We ran HSE06 hybrid DFT on hydrogen interstitial near the heterointerface of an amorphous HfO$_{2}$ film on amorphous SiO$_{2}$ (2.1 Å from interface 1 in a-SiO$_{2}$, bonded to 1 O for q = +1 and to 1 Hf + 1 Si for q = -1) (remark: one site in one model; not converged with the cell's size; its depth differs with its charge; this method missed its lab check) and found that its transition level above valence band of amorphous HfO2 (+1/-1) is 3.76 eV, its transition level below conduction band of amorphous HfO2 (+1/-1) is 1.79 eV, its transition level above valence band of amorphous SiO2 (+1/-1) is 4.57 eV and its transition level below conduction band of amorphous SiO2 (+1/-1) is 2.90 eV.

We ran TASK on O vacancy near the amorphous HfO$_{2}$/amorphous Al$_{2}$O$_{3}$ interface (0.5 Å deep in the a-Al$_{2}$O$_{3}$ layer measured from interface 2, bonded to 2 Al and 1 Hf) (remark: one site in one model; a nearby site is lower; a lower state of another sort isn't counted; not converged with the cell's size; a lower structure may be missing; the same calculation in HSE06 missed its lab check) and found that its transition level above valence band of amorphous HfO2 (+2/0) is 2.59 eV.